DFT results

formula; space group; system; method; remark; surface energy per unit area [J m⁻²]
NbMn2; P63/mmc; (10-12) surface; DFT (r2SCAN); -; 2.47
(2 0 1̄) Sn₄Fe₃ surface; No. 12; -; DFT (r2SCAN); -; 0.88
(101̄4) InNaS₂ surface; No. 166; -; DFT (r2SCAN); -; 0.34
(3 0 2) La₂BaO₄ surface; No. 62; -; DFT (r2SCAN); -; 0.80
BaPd2InSn; P4/nmm; (103) surface; DFT (r2SCAN); -; 0.71
(101̄1) Mn₂SrF₆ surface; No. 162; -; r2SCAN+U; -; 0.49
(0001) ilmenite-type MnNiO₃ surface; -; -; r2SCAN+U; -; 1.05
(0 2 1) β-TaLi₃O₄ surface; -; -; DFT (r2SCAN); -; 0.88
(213̄1) MoHfP surface; No. 189; -; r2SCAN+rVV10; -; 2.84
(303̄1) LiMnO₄·3H₂O surface; No. 186; without spin polarization; r2SCAN+rVV10; -; 0.34
K3SbO4; P2/c; (10-1) surface; DFT (r2SCAN); -; 0.33
C7H2N2S2F3; P-1; (101) surface; r2SCAN+rVV10; -; 0.13
P2O3F4; Cmcm; (203) surface; r2SCAN+rVV10; perhaps lowered by a distortion; 0.06
(3 1 1) AlNiNb surface; No. 38; -; DFT (r2SCAN); -; 2.38
Y2TeSe; R3m; (01-12) surface; DFT (r2SCAN); -; 0.77
(2 1 1) cubic perovskite SnKCl₃ surface; -; -; r2SCAN+rVV10; perhaps lowered by a distortion; 0.02
(2 1 1) chalcopyrite SnZnAs₂ surface; No. 122; -; r2SCAN+rVV10; -; 0.83
(112̄3) ordered HgTe₀.₈Se₀.₂ surface; No. 160; -; r2SCAN+rVV10; -; 0.29
(2 3 0) Al₂BeSiN₄ surface; No. 31; -; DFT (r2SCAN); -; 2.33
ZrRuZn4; F-43m; (311) surface; DFT (r2SCAN); may be polar; 1.91
(1 1 2̄) Mg₃Ba₂H₁₀ surface; No. 12; -; DFT (r2SCAN); -; 0.54
(1 1 2) ZrPbF₆ surface; No. 67; -; DFT (r2SCAN); perhaps lowered by a distortion; 0.37
(101̄2) Mn₃Zn₂O₈ surface; No. 186; -; r2SCAN+U; may be polar; 1.34
(2 0 1̄) Co₂Fe₁₃ surface; No. 12; -; DFT (r2SCAN); -; 2.74